At the r²SCAN with HSE06 band edges level, interstitial Cu in anatase TiO2 (I41/amd) (remark: further charges may be stable) shows a PL peak position for radiative electron capture by the +3 charge state of 1.14 eV.
At the HSE06 level, P on the Si site (P_Si) in stannite-type Cu2HgSiTe4 shows a free-to-bound emission peak (radiative hole capture, initial q = 0) of 0.40 eV.
At the DD-RSH-CAM level, Sb on the Ti site (Sb_Ti) in O6Pb2TiZr (R3m, rhombohedral) shows a free-to-bound emission peak (radiative hole capture, initial q = 0) of 2.39 eV.
According to r²SCAN with HSE06 band edges, Al on the Hf site (Al_Hf) in HfO4Zr (P-1, triclinic) has a PL peak position for radiative electron capture by the 0 charge state of 3.06 eV.
At the r²SCAN with HSE06 band edges level, interstitial Cu (Cu_i) in paratellurite (O2Te) shows a free-to-bound emission peak (radiative hole capture, initial q = -1) of 2.06 eV.